| Formula | Space group | System | Functional | Remark | Result |
|---|---|---|---|---|---|
| Mo1 O6 W1 | Pm | - | rVV10 | doubtful | hole conductivity effective mass (directional harmonic mean) 1.779 m_0 |
| Al1 Ga1 In1 N3 | P3m1 | - | PBE+D3 | doubtful | hole conductivity effective mass (directional harmonic mean) 0.367 m_0 |
| Ag1 Cl1 Cu2 S3 Te1 | Cm | - | PBE | doubtful | hole conductivity effective mass (directional harmonic mean) 1.013 m_0 |
| O7 S1 Si2 Sn2 | Cm | - | r2SCAN | - | hole conductivity effective mass (directional harmonic mean) 1.117 m_0 |
| ScGa3O6 | R3 | - | PBEsol | - | hole conductivity effective mass (directional harmonic mean) 1.880 m_0 |
| Mo1 Se1 Te1 | Pmma | - | LDA | - | hole conductivity effective mass (directional harmonic mean) 1.358 m_0 |
| B2 Br1 La1 O4 | P-1 | - | r2SCAN | - | hole conductivity effective mass (directional harmonic mean) 1.571 m_0 |
| Sn3GeS4Se4 | P3m1 | sheet, 2 layers | vdW-DF-C09 | - | hole conductivity effective mass (directional harmonic mean) 0.499 m_0 |
| Mo1 S1 Te3 W1 | Pmn2_1 | - | PBE+D3(BJ) | doubtful | hole conductivity effective mass (directional harmonic mean) 1.302 m_0 |
| Cd1 S2 Se4 Zn5 | R3 | - | r2SCAN | - | hole conductivity effective mass (directional harmonic mean) 0.363 m_0; ΔH_mix relative to Cd3SSe2 (R3) and Zn3SSe2 (R3) 15.45 meV per atom |
| HfSnS4 | Imma | - | PBEsol | - | hole conductivity effective mass (directional harmonic mean) 0.317 m_0 |
| Al2 As5 Ga2 In1 | R3m | - | PBE | doubtful: the gap is so narrow that the bands may be inverted | hole conductivity effective mass (directional harmonic mean) 0.094 m_0 |
| 2H epsilon-gallium(II) selenide | - | 2D sheet, 2 ML | PBE+D3(BJ) | - | hole conductivity effective mass (directional harmonic mean) 2.030 m_0 |
| rhombohedral boron nitride | - | 2D sheet, 3 ML | TPSS | - | hole conductivity effective mass (directional harmonic mean) 1.124 m_0 |
| Br3 Cs1 I3 K1 S1 | R3m | - | PBEsol | - | hole conductivity effective mass (directional harmonic mean) 0.833 m_0 |
| As1 B6 N3 P2 | P31m | - | mBJ | - | hole conductivity effective mass (directional harmonic mean) 0.356 m_0 |